{"compound": "RbYO2", "space_group": "R-3m", "system": "+1.12% shear strain between [11-20] and [1-100]", "method": "PBEsol", "theoretical minimum vertical band gap [eV]": 3.702}
{"compound": "SrCa2MoN4", "space_group": "Pmn2_1", "method": "PBEsol", "theoretical minimum vertical band gap [eV]": 2.662}